When the gas-phase reaction MoOF4 + Si(NH2)(OSiH3)3 → Mo(OSi(OSiH3)3)(NH2)F4 (second reactant: a molecular model of an amino group on oxide; surface modeled: silicon oxynitride) is calculated with ωB97M-V//ωB97X-D3(BJ) (remark: not checked against measurements), the enthalpy of activation at 298 K (singlet pathway, from separated reactants) is 86.7 kJ/mol.
When the gas-phase reaction Al(CH3CH(CH2)CH3)2(CH2CHCH2) → AlH(CH3CH(CH2)CH3)(CH2CHCH2) + CH3C(CH2)CH3 is calculated with ωB97M(2)//PBE0-D3(BJ) (remark: the same calculation in ωB97M-V missed its lab check on main-group barriers; a bond opens before this saddle, over an unknown barrier), the activation enthalpy at 298 K (one step) is 113.1 kJ/mol.